Calculated properties

Sb (antimony) (P4/mmm, tetragonal) was studied in CHGNet 0.3.0 (machine-learned potential), where its highest Gamma-point phonon wavenumber of the calculated cell equals 66.43 cm^-1.
Within r2SCAN, TlInBi2O8 (C2/m) is found to have a highest Gamma-point phonon wavenumber of the calculated cell of 670.6 cm^-1.
YTaAs (I4/mmm) was studied in HSE06, where its highest Gamma-point phonon wavenumber of the calculated cell equals 225.3 cm^-1.
Within r2SCAN, Pb₂FeNbO₆ (Fm-3m, cubic) (remark: not the ground state) is found to have a highest Gamma-point phonon wavenumber of the calculated cell of 812.1 cm^-1.
In₂Ga₃P₄Sb (Cm, monoclinic) was studied in HSE06, where its highest Gamma-point phonon wavenumber of the calculated cell equals 367.6 cm^-1 and its alloy formation enthalpy from the Cm parent compounds In₅P₄Sb and Ga₅P₄Sb equals 8.075 meV/atom.
Within N12, defect stannite zinc gallium selenide is found to have a highest Gamma-point phonon wavenumber of the calculated cell of 271.4 cm^-1.
Within PBEsol, Cd4Se3S (P-43m) is found to have a highest Gamma-point phonon wavenumber of the calculated cell of 256.3 cm^-1 and an alloy formation enthalpy from the F-43m parent compounds CdS and CdSe of 4.231 meV/atom.
Within PET-OMat-S (machine-learned potential), TiAlRu₂ (C2/m, monoclinic) is found to have a highest Gamma-point phonon wavenumber of the calculated cell of 332.9 cm^-1.